DFT results

quartz (silica) (#154), Si-site vacancy (VSi), spin state with total moment 0 μB for defect charge 0 and 1 μB for defect charge -1, metastable form of the defect at charge -1
functional: HSE06 + one-dimensional multiphonon theory
remark: a lower electronic state was found; one charge is never the lowest (negative U); one vibration describes it poorly; from an extrapolated curve; such values missed their lab check badly, and real capture can be far faster
direct non-radiative multiphonon capture cross-section for electrons at 300 K, defect initially in charge state 0: 4.2e-15 cm²
direct non-radiative multiphonon capture cross-section for electrons at 150 K, defect initially in charge state 0: 4.3e-15 cm²
direct non-radiative multiphonon capture cross-section for electrons at 450 K, defect initially in charge state 0: 4.9e-15 cm²
electron capture coefficient Cn at 300 K by direct multiphonon capture, initial charge state 0: 7e-08 cm³/s
thermal activation energy of σn near 300 K, electron capture at q = 0: 0.01 eV

amorphous In-Ga oxide (In:Ga = 1:1), O atom (bonded to 2 In and 2 Ga; 3.65 Å from the defect) at interstitial H (charge +1; as a hydroxyl; nearest metals In at 2.7 Å, In at 2.7 Å, In at 2.7 Å, Ga at 3.0 Å and In at 3.3 Å)
functional: LAK on r2SCAN geometries
remark: such values missed their lab check; a learned potential made the glass
C_Q(¹⁷O): -2.10 MHz

Ge substituting for one Ru atom at a depth of 4.3 Å in Al-terminated RuAl(100)
functional: RPBE on rescaled rev-vdW-DF2 geometries
remark: the same calculation in rev-vdW-DF2 missed its lab check on pure metals
Ge_Ru defect formation energy with chemical potentials from solid Ge and solid Ru: 0.94 eV

gaseous Ta(OH)2
functional: ωB97M-V//PBE0-D3(BJ)
remark: spin-contaminated; a ground state's spin is unsure
energy of the quartet relative to the doublet: 20.5 kJ/mol